Simulation summary

| formula | system | functional | remark | ²⁷Al isotropic hyperfine coupling constant [MHz] | ²⁷Al anisotropic hyperfine constant b (A∥ = a + 2b) [MHz] |
|---|---|---|---|---|---|
| AlN | chromium dopant on an aluminum site, charge +1, spin 1, about C3v symmetry, nucleus: Al with 4 N at 1.88 to 1.93 Å, 3.11 Å from the atom with the most spin, mean of 3 alike | DD-PBE0 on HSE06 geometries | the isotropic part lacks core polarization | 5.54 | 0.91 |